{"formula": "OH-terminated amorphous SiO₂ (4.1 OH nm⁻²)", "case": "C6H6 adsorbed, cell footprint 1.45 nm²", "xc": "HSE06-D3(BJ)//r²SCAN+rVV10", "remark": "not checked against measurements; one patch of a glass that a learned potential made; the slab has a lower form", "molecular adsorption energy (negative if bound) [eV]": -0.78}